First-principles data

* rhombohedral lithium nickel arsenide (Li$_2$Ni$_3$As) [R$\bar{3}$m]: DFT-r2SCAN density 5.833 g/cm³, average distance from each atom to its closest neighbor 2.461 Å, a 4.835 Å, unit cell dimension c 11.18 Å, average distance from the Li site to its 16 nearest neighbors 2.813 Å
* tetragonal Hf-Co-Rh compound Hf$_2$CoRh [P4/mmm]: DFT-r2SCAN density 13.32 g/cm³, average distance from each atom to its closest neighbor 2.738 Å, a 3.149 Å, unit cell dimension c 6.523 Å, average distance from the Co site to its 8 nearest neighbors 2.715 Å
* monoclinic Sc$_3$SbTe$_2$ [C2/m], C2/m order: DFT-r2SCAN density 5.519 g/cm³, average distance from each atom to its closest neighbor 2.906 Å, a 7.214 Å, cell parameter along the b axis 12.50 Å, unit cell dimension c 7.241 Å, cell angle beta (conventional cell) 109.4 °
* Hf3Fe4Ga [R-3m]: DFT-r2SCAN density 12.09 g/cm³, average distance from each atom to its closest neighbor 2.593 Å, a 4.314 Å, unit cell dimension c 21.20 Å, average distance from the Ga site to its 8 nearest neighbors 2.649 Å
* tetragonal UFe4Al8 [I4/mmm]: DFT-PBEsol density 6.168 g/cm³, average distance from each atom to its closest neighbor 2.553 Å, a 8.586 Å, unit cell dimension c 4.947 Å, average distance from the Fe site to its 10 nearest neighbors 2.531 Å; vs experimental value: density 5.83 g/cm³ (ThMn12 type), a = 8.749 Å (ThMn12 type)
* monoclinic hafnium vanadium platinum selenide (HfVPt$_2$Se$_8$) [P2/m], spins alternating (010) planes: r2SCAN+D3(BJ) density 7.812 g/cm³, average distance from each atom to its closest neighbor 2.537 Å
* monoclinic YSbSe$_3$ [Cc]: DFT-PBEsol density 5.869 g/cm³, average distance from each atom to its closest neighbor 2.693 Å, a 10.47 Å, cell parameter along the b axis 7.150 Å, unit cell dimension c 7.218 Å, cell angle beta (conventional cell) 110.4 °
* monoclinic lanthanum gold oxide (LaAuO$_2$) [P2/c]: DFT-r2SCAN density 8.371 g/cm³, average distance from each atom to its closest neighbor 2.223 Å, a 3.936 Å, cell parameter along the b axis 8.391 Å, unit cell dimension c 5.845 Å, cell angle beta (conventional cell) 130.9 °
* hexagonal plutonium trichloride [P6$_3$/mmc]: DFT-PBEsol density 6.625 g/cm³, average distance from each atom to its closest neighbor 2.798 Å, a 4.876 Å, unit cell dimension c 8.530 Å, average first-shell bond length around the Cl site 3.089 Å; vs experimental value: PuCl3 (P63/m): density 5.7 g/cm³ (298 K, X-ray)
* monoclinic Ni-Ag-Rh compound NiAgRh$_3$ [Cm]: DFT-PBEsol density 11.62 g/cm³, average distance from each atom to its closest neighbor 2.602 Å, a 8.924 Å, cell parameter along the b axis 2.692 Å, unit cell dimension c 6.580 Å, cell angle beta (conventional cell) 120.7 °
* La10Ag8LiZn [I4/mmm]: DFT-r2SCAN density 6.955 g/cm³, average distance from each atom to its closest neighbor 3.293 Å, a 5.396 Å, unit cell dimension c 38.12 Å, average distance from the Li site to its 8 nearest neighbors 3.306 Å
* monoclinic HgHO [C2/m]: rev-vdW-DF2 density 6.980 g/cm³, average distance from each atom to its closest neighbor 1.659 Å, a 6.086 Å, cell parameter along the b axis 4.001 Å, unit cell dimension c 8.597 Å, cell angle beta (conventional cell) 98.46 °
* cubic Li-Mg-Pt-Bi compound LiMgPtBi [F$\bar{4}$3m]: DFT-r2SCAN density 9.846 g/cm³, average distance from each atom to its closest neighbor 2.878 Å, a 6.647 Å, average distance from the Bi site to its 8 nearest neighbors 2.878 Å
* orthorhombic Ti-Ga compound Ti$_2$Ga$_3$ [Cmcm]: DFT-PBEsol density 6.525 g/cm³, average distance from each atom to its closest neighbor 2.568 Å, a 2.993 Å, cell parameter along the b axis 24.97 Å, unit cell dimension c 4.152 Å, average first-shell bond length around the Ti site 2.832 Å
* monoclinic Ni-Co compound Ni$_3$Co$_7$ [C2/m]: DFT-r2SCAN density 9.164 g/cm³, average distance from each atom to its closest neighbor 2.458 Å, a 12.60 Å, cell parameter along the b axis 3.493 Å, unit cell dimension c 4.943 Å, cell angle beta (conventional cell) 101.2 °
* rhombohedral Ba$_4$N$_2$BrI [R$\bar{3}$m]: DFT-r2SCAN density 5.319 g/cm³, average distance from each atom to its closest neighbor 2.997 Å, a 4.173 Å, unit cell dimension c 48.69 Å, average distance from the Ba site to its 3 nearest neighbors 2.813 Å
* cubic Pb$_6$SiO$_8$ [F$\bar{4}$3m]: DFT-HSE06 density 7.634 g/cm³, average distance from each atom to its closest neighbor 1.995 Å, a 10.68 Å, average distance from the Pb site to its 2 nearest neighbors 2.166 Å
* tetragonal Ru-Ti-Ni-Al compound Ru$_2$TiNiAl$_4$ [P4mm]: DFT-r2SCAN density 6.331 g/cm³, average distance from each atom to its closest neighbor 2.552 Å, a 2.976 Å, unit cell dimension c 12.34 Å, average distance from the Ti site to its 14 nearest neighbors 2.923 Å
* Mo8Ni [I4/mmm]: DFT-r2SCAN density 10.06 g/cm³, average distance from each atom to its closest neighbor 2.677 Å, a 9.289 Å, unit cell dimension c 3.163 Å, average first-shell bond length around the Mo site 2.820 Å
* monoclinic indium titanium selenide (In$_2$TiSe$_3$) [P2$_1$/m]: r2SCAN+rVV10 density 5.767 g/cm³, average distance from each atom to its closest neighbor 2.693 Å, a 7.752 Å, cell parameter along the b axis 3.744 Å, unit cell dimension c 10.29 Å, cell angle beta (conventional cell) 97.18 °
* tetragonal La-Au-Zn-In compound LaAu$_2$ZnIn [P4/nmm]: DFT-r2SCAN density 10.45 g/cm³, average distance from each atom to its closest neighbor 2.789 Å, a 4.785 Å, unit cell dimension c 9.902 Å, average distance from the In site to its 5 nearest neighbors 2.745 Å
* rhombohedral Nb-Re compound Nb$_6$Re [R$\bar{3}$]: DFT-r2SCAN density 10.15 g/cm³, average distance from each atom to its closest neighbor 2.762 Å, a 12.06 Å, unit cell dimension c 2.896 Å, average distance from the Re site to its 8 nearest neighbors 2.795 Å
* W4GeC [P2/c]: DFT-r2SCAN density 14.57 g/cm³, average distance from each atom to its closest neighbor 2.186 Å, a 5.244 Å, cell parameter along the b axis 7.113 Å, unit cell dimension c 5.043 Å, cell angle beta (conventional cell) 96.56 °
* monoclinic Ag-Ir-Cu compound Ag$_4$IrCu$_3$ [C2/m]: DFT-r2SCAN density 11.38 g/cm³, average distance from each atom to its closest neighbor 2.710 Å, a 9.282 Å, cell parameter along the b axis 5.601 Å, unit cell dimension c 5.546 Å, cell angle beta (conventional cell) 124.5 °